Crystal  Space group  System  Theory  Remark  Result
InFeY  No. 12  at 2 GPa  DFT (PBEsol)  -  density of states within about 0.2 eV of the Fermi energy 0.741 states/eV per atom; spin polarization P close to the Fermi level 23.49 %; maximum local spin moment 0.571 μ_B
AgNiTi₄  No. 123  -1% (110) biaxial strain  HSE06 hybrid DFT  -  density of states within about 0.2 eV of the Fermi energy 0.487 states/eV per atom; energy relative to the unstrained structure 1.836 meV/atom; average in-plane normal stress (+ tensile, − compressive) -1.870 GPa
In₂AgAuNi  No. 156  -  LAK  -  density of states within about 0.2 eV of the Fermi energy 0.449 states/eV per atom
GaV₂C  No. 166  -  r2SCAN meta-GGA  -  density of states within about 0.2 eV of the Fermi energy 0.602 states/eV per atom; avg. Fermi velocity vF 3.280 10⁵ m/s
W₂NbTiC₃  No. 8  -  DFT (PBEsol)  -  density of states within about 0.2 eV of the Fermi energy 0.291 states/eV per atom
B19 WIr  Pmma  +2.4% uniaxial strain along [001]  r2SCAN meta-GGA  -  density of states within about 0.2 eV of the Fermi energy 0.650 states/eV per atom; energy relative to the unstrained structure 12.93 meV/atom; longitudinal stress in uniaxial tension (+) or compression (−) 11.30 GPa
Cr3Si-type Mo₃Si  -  (001) in-plane biaxial strain of +3%, no out-of-plane cell relaxation  DFT (PBEsol)  doubtful  density of states within about 0.2 eV of the Fermi energy 0.532 states/eV per atom
Ni₂PtRu₇  No. 156  -  DFT (PBEsol)  -  density of states within about 0.2 eV of the Fermi energy 1.062 states/eV per atom
Ag₅Pd₄  No. 71  -  r2SCAN meta-GGA  -  density of states within about 0.2 eV of the Fermi energy 0.369 states/eV per atom; Hill-averaged shear modulus GH 43.24 GPa; VRH Young's modulus 117.2 GPa; Voigt-Reuss-Hill Poisson ratio ν_VRH 0.356; polycrystalline longitudinal elastic wave velocity vl 4.179 km/s; speed of sound (shear waves, polycrystal) 1.978 km/s
Ag3In  I4/mmm  -0.8% uniaxial strain along [001]  DFT-LDA  -  density of states within about 0.2 eV of the Fermi energy 0.292 states/eV per atom; avg. Fermi velocity vF 12.78 10⁵ m/s
HfTe₂  No. 186  (0001) in-plane biaxial strain of +1.6%, no out-of-plane cell relaxation  DFT-LDA  -  density of states within about 0.2 eV of the Fermi energy 0.254 states/eV per atom
Ni₃Zr₂  No. 64  -  r2SCAN+rVV10  -  density of states within about 0.2 eV of the Fermi energy 1.029 states/eV per atom
Ga4NP2As  P3m1  at 7.5 GPa  HSE06 hybrid DFT  -  density of states within about 0.2 eV of the Fermi energy 0.029 states/eV per atom
AlTa₂Zr₃C₂  No. 156  -  r2SCAN meta-GGA  -  density of states within about 0.2 eV of the Fermi energy 0.610 states/eV per atom
GaRh₂Mo  No. 139  -  TASK  -  density of states within about 0.2 eV of the Fermi energy 0.661 states/eV per atom; avg. Fermi velocity vF 3.690 10⁵ m/s
Rh2Pd3Pt3  C222  -  r2SCAN meta-GGA  -  density of states within about 0.2 eV of the Fermi energy 1.823 states/eV per atom